DFT results

HSE06 + spin-orbit coupling gives the In0.4375Ga0.5625Sb/Al0.1875Ga0.8125Sb interface, pseudomorphic on In0.25Al0.75Sb(001) a conduction band discontinuity ΔEc (positive if higher in the second layer) of 0.197 eV, a valence band discontinuity ΔEv (positive if higher in the first layer) of 0.0343 eV, a calculated bandgap of the first layer of 0.256 eV and a calculated bandgap of the second layer of 0.488 eV.
HSE06 + spin-orbit coupling predicts that In0.1875Al0.0625Ga0.75As/Al0.125Ga0.875As0.9375Sb0.0625 on GaAs(001) has a conduction band discontinuity ΔEc (positive if higher in the second layer) of 0.187 eV, a valence band discontinuity ΔEv (positive if higher in the first layer) of 2.09e-05 eV, a calculated bandgap of the first layer of 1.12 eV and a calculated bandgap of the second layer of 1.31 eV.
HSE06 + spin-orbit coupling gives the Hg0.6875Cd0.3125S0.3125Te0.6875/MgTe interface, pseudomorphic on Zn0.25Mg0.75Te(110) a conduction band discontinuity ΔEc (positive if higher in the second layer) of 2.19 eV, a valence band discontinuity ΔEv (positive if higher in the first layer) of 0.746 eV, a calculated bandgap of the first layer of 0.0887 eV and a calculated bandgap of the second layer of 3.02 eV.
HSE06 + spin-orbit coupling gives the Hg0.375Zn0.3125Mg0.3125S/CdS interface, pseudomorphic on GaAs(001) a conduction band discontinuity ΔEc (positive if higher in the second layer) of -0.134 eV, a valence band discontinuity ΔEv (positive if higher in the first layer) of -0.0424 eV, a calculated bandgap of the first layer of 2.22 eV and a calculated bandgap of the second layer of 2.04 eV.
HSE06 + spin-orbit coupling predicts that Al0.75Ga0.25As/Al0.875Ga0.125As on AlAs(110) has a conduction band discontinuity ΔEc (positive if higher in the second layer) of -0.0671 eV, a valence band discontinuity ΔEv (positive if higher in the first layer) of 0.0750 eV, a calculated bandgap of the first layer of 1.98 eV and a calculated bandgap of the second layer of 1.98 eV.
HSE06 + spin-orbit coupling predicts that the Hg0.3125Mg0.6875Se0.25Te0.75/In0.8125Al0.1875Sb interface, pseudomorphic on Cd0.3125Mg0.6875Te(110) (remark: this method failed a lab check: barrier for electrons) has a conduction band discontinuity ΔEc (positive if higher in the second layer) of -0.101 eV.
a dielectric-dependent hybrid + spin-orbit coupling gives the β-Al1.5In0.5O3/β-Ga2O3 interface, pseudomorphic on β-Ga2O3(−201) a conduction band discontinuity ΔEc (positive if higher in the second layer) of -1.01 eV, a calculated bandgap of the first layer of 6.11 eV and a calculated bandgap of the second layer of 5.05 eV.
HSE06 + spin-orbit coupling gives the In0.4375Ga0.5625As/In0.4375Al0.375Ga0.1875As interface, pseudomorphic on In0.9375Al0.0625P(001) a conduction band discontinuity ΔEc (positive if higher in the second layer) of 0.356 eV, a valence band discontinuity ΔEv (positive if higher in the first layer) of 0.214 eV, a calculated bandgap of the first layer of 0.677 eV and a calculated bandgap of the second layer of 1.25 eV.
HSE06 + spin-orbit coupling predicts that GaSb/In0.375Al0.625As0.6875Sb0.3125 on GaSb(001) has a conduction band discontinuity ΔEc (positive if higher in the second layer) of -0.0457 eV, a valence band discontinuity ΔEv (positive if higher in the first layer) of 0.533 eV, a calculated bandgap of the first layer of 0.589 eV and a calculated bandgap of the second layer of 1.08 eV.
HSE06 + spin-orbit coupling gives the GaSb/In0.4375Al0.5625As0.75Sb0.25 interface, pseudomorphic on GaSb(001) a conduction band discontinuity ΔEc (positive if higher in the second layer) of -0.182 eV, a valence band discontinuity ΔEv (positive if higher in the first layer) of 0.566 eV, a calculated bandgap of the first layer of 0.589 eV and a calculated bandgap of the second layer of 0.973 eV.
a dielectric-dependent hybrid + spin-orbit coupling predicts that the LaScO3/CaHfO3 interface, pseudomorphic on KTaO3(001) (remark: this method failed a lab check: barrier for electrons) has a conduction band discontinuity ΔEc (positive if higher in the second layer) of -0.0122 eV.
HSE06 + spin-orbit coupling predicts that In0.625Al0.375P/AlAs on GaAs(001) has a conduction band discontinuity ΔEc (positive if higher in the second layer) of -0.120 eV, a valence band discontinuity ΔEv (positive if higher in the first layer) of -0.0942 eV, a calculated bandgap of the first layer of 2.19 eV and a calculated bandgap of the second layer of 1.97 eV.
HSE06 + spin-orbit coupling gives the Zn0.9375Cd0.0625Se0.75Te0.25/Zn0.375Cd0.625S interface, pseudomorphic on GaAs(001) a conduction band discontinuity ΔEc (positive if higher in the second layer) of -0.507 eV, a valence band discontinuity ΔEv (positive if higher in the first layer) of 1.09 eV, a calculated bandgap of the first layer of 1.85 eV and a calculated bandgap of the second layer of 2.43 eV.
HSE06 + spin-orbit coupling gives the GaSb/In0.625Al0.1875Ga0.1875As0.75Sb0.25 interface, pseudomorphic on GaSb(001) a conduction band discontinuity ΔEc (positive if higher in the second layer) of -0.558 eV, a valence band discontinuity ΔEv (positive if higher in the first layer) of 0.415 eV, a calculated bandgap of the first layer of 0.589 eV and a calculated bandgap of the second layer of 0.446 eV.
HSE06 + spin-orbit coupling gives Al0.5625Ga0.4375As/GaP0.5625Sb0.4375 on GaAs(001) a conduction band discontinuity ΔEc (positive if higher in the second layer) of 0.0320 eV, a valence band discontinuity ΔEv (positive if higher in the first layer) of -0.645 eV, a calculated bandgap of the first layer of 1.96 eV and a calculated bandgap of the second layer of 1.34 eV.
HSE06 + spin-orbit coupling gives the Al0.1875Ga0.8125N/Al0.125Ga0.875N interface, pseudomorphic on Al0.1875Ga0.8125N(10−10) a conduction band discontinuity ΔEc (positive if higher in the second layer) of -0.0675 eV, a calculated bandgap of the first layer of 3.62 eV and a calculated bandgap of the second layer of 3.52 eV.